When hexagonal YZnPb (space group P6₃/mmc, hexagonal) is calculated with r2SCAN meta-GGA, the formation enthalpy is -0.5 eV atom⁻¹.
We ran r2SCAN+U on Ca2LaFe3O8 (space group Pmc21) and found that its largest site-resolved magnetic moment is 3.87 μB, its magnetic polarization J is 0.00 T and its energy of the lowest non-ferromagnetic order relative to the ferromagnetic state is -240 meV per magnetic atom.
When trigonal Mn₂Co₂IrSb (space group P3̄m1, trigonal) is calculated with r2SCAN meta-GGA, the atomic volume is 14 Å³/atom.
We ran HSE06 hybrid DFT on orthorhombic Li₂FeO₃ (space group Fddd, orthorhombic) and found that its computed VBM–CBM gap is 2.5 eV.
When orthorhombic CuAuI₂ (space group Cmme, orthorhombic) is calculated with r2SCAN meta-GGA, the crystal density is 6.86 g/cc, the decomposition energy ΔEd (compound minus competing phases) is 37 meV per atom and the energy of cohesion is 2.59 eV atom⁻¹.
We ran r2SCAN+U+rVV10 on orthorhombic chromium(III) oxychloride (space group Pmmn, orthorhombic) (remark: the magnetic order is undecided) and found that its total magnetic moment per atom is 1.0 μB per atom.
When rhombohedral KScO₂ (space group R3̄m, rhombohedral) is calculated with HSE06 hybrid DFT, the computed VBM–CBM gap is 5.4 eV.
When RhSbTe (space group Pmn21) is calculated with r2SCAN meta-GGA, the crystal density is 8.42 g/cc, the decomposition energy ΔEd (compound minus competing phases) is -68 meV per atom, the energy of cohesion is 3.97 eV atom⁻¹ and the N(EF) is 0.12 per eV per atom. As measured, RhSbTe (pyrite type) has a density of 8.96 g/cm³ (298 K, X-ray density).